DFT results

Q: What does DFT-r2SCAN give for tetragonal K3OBr [P4/mbm, #127]?
A: The calculated energy band gap is 1.38 eV.